Calculated properties

HISS run on indium niobate (space group P21212) (remark: doubtful: it includes the strain energy of another functional's geometry) finished: energy relative to the P2/c order = 87.14 meV/atom
hybrid DFT (HSE06) run on nickel germanide Ni3Ge (space group Fm-3m) finished: density of states within about 0.2 eV of the Fermi level = 0.453 states/eV per atom, mean Fermi velocity = 7.034 10⁵ m/s